Simulation summary

a-InGaZnO4 (cooling rate 270 K/ps), O atom (bonded to 3 In and 1 Ga; 3.12 Å from the defect) at interstitial H (charge -1; as a hydroxyl; nearest metals Zn at 2.6 Å, In at 2.7 Å, In at 2.7 Å, In at 2.7 Å and In at 2.9 Å) | r²SCAN (remark: such values missed their lab check; a learned potential made the glass; it may ionize in a larger cell; metals trap two of the electrons, and in HSE06 such forms are almost never as stable as charge +1) | oxygen-17 quadrupolar coupling C_Q: 2.91 MHz | electric-field-gradient (EFG) asymmetry η: 0.82
orthorhombic NiSi [Pnma, #62], free-standing wire, 0.57 nm across and running along [001],, 12-atom Ni6Si6 repeat unit | RPBE on rescaled r²SCAN geometries (remark: partly reconstructed from the ideal cut; functionals differ widely on its moments; its moments gain little, and may vanish with more k-points) | maximum atomic magnetic moment: 0.07 Bohr magnetons | algebraically smallest magnetic moment on any atom (largest moment defined as positive): 0.00 Bohr magnetons | sum of local magnetic moments per 12-atom cell: 0.41 Bohr magnetons